DFT results

When the neutral H$_{i}$ defect in Zn$_{3}$Al$_{2}$SnO$_{8}$ (Cm, No. 8) (pure-element reservoirs, 28-atom supercell) is calculated with LDA (remark: doubtful: it includes the strain energy of another functional's geometry), the formation energy E$_{f}$ is 1.07 eV. We ran r²SCAN on the neutral V$_{O}$ defect (site 4 of 8) in MgZn$_{3}$O$_{4}$ (Cm, No. 8) (pure-element reservoirs, 32-atom supercell) (remark: doubtful: it includes the strain energy of another functional's geometry) and found that its formation energy E$_{f}$ is 4.88 eV. When a neutral Si vacancy (site 2 of 2) in HfSi3O8 (C2/m) (24-atom cell, from the pure elements) is calculated with MACE-MPA-0 (machine-learned potential), the formation energy E$_{f}$ is 12.63 eV. We ran SevenNet-l3i5 (machine-learned potential) on the neutral V$_{Si}$ defect in WSiC$_{2}$ (P6$_{3}$mc, No. 186) (pure-element reservoirs, 32-atom supercell) and found that its formation energy E$_{f}$ is 4.90 eV. We ran rVV10 on the neutral V$_{Sb}$ defect (site 2 of 2) in hexagonal GeSb$_{4}$Te$_{7}$ (P$\bar{3}$m1, No. 164) (pure-element reservoirs, 36-atom supercell) and found that its formation energy E$_{f}$ is 1.65 eV. We ran GGA-PBEsol on the neutral V$_{Pb}$ defect (site 3 of 3) in Pb$_{3}$Ti$_{2}$SnO$_{9}$ (Pm, No. 6) (pure-element reservoirs, 30-atom supercell) (remark: doubtful: it includes the strain energy of another functional's geometry) and found that its formation energy E$_{f}$ is 3.96 eV. When the neutral V$_{Ge}$ defect (site 1 of 10) in Ge$_{13}$Si$_{3}$ (Cm, No. 8) (32-atom supercell, Ge-rich conditions) is calculated with GGA-PBE (remark: doubtful), the formation energy E$_{f}$ is 2.07 eV. When the neutral V$_{Ga}$ defect in AuCu3-type LuGa$_{3}$ (32-atom supercell, Ga-rich conditions) is calculated with r²SCAN (remark: doubtful), the formation energy E$_{f}$ is 0.96 eV. We ran GGA-PBE on a neutral Fe vacancy in FeAl (Pm-3m) (32-atom cell, Fe-rich) and found that its formation energy E$_{f}$ is 0.71 eV. When the neutral V$_{Si}$ defect (site 6 of 8) in Ge$_{3}$Si$_{4}$ (Cm, No. 8) (42-atom supercell, Si-rich conditions) is calculated with RPBE (remark: doubtful: it includes the strain energy of another functional's geometry), the formation energy E$_{f}$ is 2.14 eV. We ran LDA on the neutral O$_{i}$ defect in Y$_{3}$InN$_{4}$ (Cmmm, No. 65) (pure-element reservoirs, 32-atom supercell) (remark: doubtful: it includes the strain energy of another functional's geometry) and found that its formation energy E$_{f}$ is -0.95 eV. We ran SevenNet-0 (machine-learned potential) on the neutral V$_{Ti}$ defect in TiMoN (P3m1, No. 156) (pure-element reservoirs, 27-atom supercell) and found that its formation energy E$_{f}$ is 4.10 eV. We ran GGA-PBEsol on the neutral P$_{As}$ defect (site 2 of 2) in Al$_{5}$P$_{3}$As$_{2}$ (R3m, No. 160) (pure-element reservoirs, 30-atom supercell) and found that its formation energy E$_{f}$ is -0.31 eV. We ran PBE+D3 on the neutral Ag$_{Sb}$ defect (site 2 of 3) in La$_{2}$AgCuSb$_{4}$ (P$\bar{4}$m2, No. 115) (pure-element reservoirs, 32-atom supercell) (remark: doubtful: it includes the strain energy of another functional's geometry) and found that its formation energy E$_{f}$ is 0.68 eV. When a neutral Al vacancy (V_Al) (site 3 of 8) in Al8GaInAs10 (P1, no. 1) (40-atom host supercell, chemical potentials taken from the elemental phases) is calculated with SevenNet-0 (machine-learned potential), the formation energy E$_{f}$ is 2.38 eV. We ran vdW-DF-cx on the neutral V$_{La}$ defect in ThCr2Si2-type LaCo$_{2}$P$_{2}$ (I4/mmm, No. 139) (pure-element reservoirs, 25-atom supercell) (remark: doubtful: it includes the strain energy of another functional's geometry) and found that its formation energy E$_{f}$ is 4.16 eV. We ran GGA-PBEsol on the neutral V$_{Hf}$ defect (site 2 of 4) in Hf$_{4}$ZrCN$_{4}$ (Cm, No. 8) (pure-element reservoirs, 30-atom supercell) and found that its formation energy E$_{f}$ is 5.38 eV. When the neutral V$_{B}$ defect in Mo$_{2}$CB (R$\bar{3}$m, No. 166) (pure-element reservoirs, 28-atom supercell) is calculated with LDA, the formation energy E$_{f}$ is -0.05 eV. We ran PET-MAD-S 1.6+D3(BJ) (machine-learned potential) on the neutral O$_{i}$ defect in rutile SnO$_{2}$ (P4$_{2}$/mnm, No. 136) (24-atom supercell, Sn-rich conditions) and found that its formation energy E$_{f}$ is 5.41 eV. We ran r²SCAN on a neutral Nb vacancy (site 3 of 4) in Hf3Nb5N8 (Pmm2) (32-atom cell, from the pure elements) (remark: doubtful: it includes the strain energy of another functional's geometry) and found that its formation energy E$_{f}$ is 1.63 eV. When the neutral Co$_{Ir}$ defect in IrCo (R$\bar{3}$m, No. 166) (Ir-rich limit, 32-atom supercell under -1.5% (0001) biaxial strain ({111} of the parent cubic lattice)) is calculated with PW91 (remark: not the ground state; doubtful: it includes the strain energy of another functional's geometry), the formation energy E$_{f}$ is -0.30 eV. We ran PBE+D3(BJ) on the neutral Sn$_{Ti}$ defect in TiSnS$_{3}$Se (P3m1, No. 156) (pure-element reservoirs, 24-atom supercell) and found that its formation energy E$_{f}$ is 2.87 eV. When the neutral V$_{Ba}$ defect in Ba$_{2}$LaTaO$_{6}$ (R$\bar{3}$, No. 148) (pure-element reservoirs, 40-atom supercell) is calculated with GGA-PBE (remark: doubtful: it includes the strain energy of another functional's geometry), the formation energy E$_{f}$ is 7.53 eV. We ran LDA on the neutral B$_{i}$ defect in CsMnSb (P4/nmm, No. 129) (pure-element reservoirs, 24-atom supercell) (remark: doubtful: it includes the strain energy of another functional's geometry) and found that its formation energy E$_{f}$ is 1.48 eV.